Computed values

r2SCAN+SOC run on Ta4N3 (I4/mmm), under uniaxial strain of +2.4% in the [001] direction, other dimensions fixed finished: DOS near EF (about ±0.2 eV) = 0.266 states/eV per atom, elastic strain energy = 12.05 meV per atom, σ (uniaxial, tension positive) = 12.94 GPa
SCAN+rVV10 run on fluorite-type CoSi2 (Fm-3m), under biaxial strain of -1% in the (111) plane finished: DOS near EF (about ±0.2 eV) = 0.320 states/eV per atom, mean magnitude of the group velocity on the Fermi surface = 7.875 10⁵ m/s, elastic strain energy = 2.442 meV per atom, ⟨σ∥⟩ (tension positive) = -3.248 GPa
r2SCAN+SOC run on TiVGe (I4/mmm), under uniaxial strain of +1% in the [100] direction, other dimensions fixed finished: DOS near EF (about ±0.2 eV) = 0.529 states/eV per atom
PBEsol run on MnIr2 (Cmmm) finished: DOS near EF (about ±0.2 eV) = 1.013 states/eV per atom, spin polarisation near the Fermi level = 8.69 %, modulus of rigidity (Hill average) = 186.0 GPa, Young's modulus (Voigt–Reuss–Hill average) = 425.1 GPa, largest local magnetic moment (spin contribution) = 2.121 μB, Poisson's ratio (Voigt–Reuss–Hill average) = 0.143
WC run on ZrMn2 (I4/mmm), at the lattice parameters of VMn2 finished: DOS near EF (about ±0.2 eV) = 1.119 states/eV per atom, mean magnitude of the group velocity on the Fermi surface = 2.907 10⁵ m/s
PBEsol run on Fe6ZnGe (P4/mmm) finished: DOS near EF (about ±0.2 eV) = 0.561 states/eV per atom, spin polarisation near the Fermi level = -0.95 %, largest local magnetic moment (spin contribution) = 2.435 μB
AM05 run on Nb3Mo5 (P4mm) (remark: doubtful) finished: DOS near EF (about ±0.2 eV) = 0.544 states/eV per atom
HSE06 run on TiSn2 (Fddd) finished: DOS near EF (about ±0.2 eV) = 0.313 states/eV per atom
HSE06 run on Nb6SbAl (Pm-3) finished: DOS near EF (about ±0.2 eV) = 1.068 states/eV per atom
HISS run on V2Tl (I4/mmm), at the lattice parameters of Nb2Tl finished: DOS near EF (about ±0.2 eV) = 0.454 states/eV per atom, mean magnitude of the group velocity on the Fermi surface = 5.923 10⁵ m/s
rev-vdW-DF2 run on zincblende MnTe finished: DOS near EF (about ±0.2 eV) = 0.656 states/eV per atom, mean magnitude of the group velocity on the Fermi surface = 1.877 10⁵ m/s, spin polarisation near the Fermi level = -58.97 %, largest local magnetic moment (spin contribution) = 4.244 μB [experiment: MnTe (NiAs type, P63/mmc): ordered moment 5 μB (for Mn)]
WC run on YAg2Zn2 (I4/mmm) finished: DOS near EF (about ±0.2 eV) = 0.528 states/eV per atom
r2SCAN run on Nb4VC2N3 (P-6m2) finished: DOS near EF (about ±0.2 eV) = 0.480 states/eV per atom
HSE06 run on MnIn (Pm-3m) (remark: not the ground state) finished: DOS near EF (about ±0.2 eV) = 0.408 states/eV per atom, spin polarisation near the Fermi level = -14.69 %, largest local magnetic moment (spin contribution) = 4.499 μB
HSE12s run on MoRuGe (P-6m2) finished: DOS near EF (about ±0.2 eV) = 0.261 states/eV per atom, mean magnitude of the group velocity on the Fermi surface = 6.620 10⁵ m/s
MS-PBEl run on AuZn2Ga (R3m) finished: DOS near EF (about ±0.2 eV) = 0.291 states/eV per atom
PBEsol run on PtPdTe4 (P-3m1) (remark: doubtful: the average over energy may be far from the value at the Fermi level itself, and can even change the other way) finished: DOS near EF (about ±0.2 eV) = 0.456 states/eV per atom
BEEF-vdW run on SrCu (Cmcm) finished: DOS near EF (about ±0.2 eV) = 0.587 states/eV per atom, mean magnitude of the group velocity on the Fermi surface = 5.325 10⁵ m/s
rVV10 run on RhPt5 (C2/m) finished: DOS near EF (about ±0.2 eV) = 1.861 states/eV per atom
HISS run on Ti6AgGa (P-6m2) (remark: doubtful: the run may have ended in a false, metastable or unconverged electronic or spin state) finished: DOS near EF (about ±0.2 eV) = 0.845 states/eV per atom
MS-PBEl run on Au3Pd2In (P-6m2), at the lattice parameters of Au3Ag2In finished: DOS near EF (about ±0.2 eV) = 0.453 states/eV per atom
LDA run on YRhC2 (Amm2), +1% uniaxial strain along [010] finished: DOS near EF (about ±0.2 eV) = 0.198 states/eV per atom
HISS run on ordered HfIn0.5Ga0.5 (Amm2) finished: DOS near EF (about ±0.2 eV) = 0.432 states/eV per atom, mean magnitude of the group velocity on the Fermi surface = 7.142 10⁵ m/s
PBEsol run on Sc3CoIn2 (P4/mmm), (110) biaxial strain, ε∥ = +2.4%, ε⊥ = 0 finished: DOS near EF (about ±0.2 eV) = 0.572 states/eV per atom, spin polarisation near the Fermi level = -5.57 %, largest local magnetic moment (spin contribution) = 0.878 μB, ⟨σ∥⟩ (tension positive) = 4.259 GPa